Computed values

CaMgTi2O6 [Pmn2_1] / HSE06 / calculated smallest direct gap 4.084 eV
Pb3Mg2Se5 [R-3m], biaxially strained by +1% in the (11-20) plane / HSE06 / calculated smallest direct gap 1.123 eV / energy relative to the unstrained cell 1.481 meV/atom / mean in-plane stress, positive in tension 0.943 GPa
CaH2F4 [Fddd] / DD-RSH-CAM / calculated smallest direct gap 14.41 eV
In3Al2N3P2 [Cm] / r²SCAN (remark: doubtful: the gap is so narrow that the bands may be crossed or inverted) / calculated smallest direct gap 0.094 eV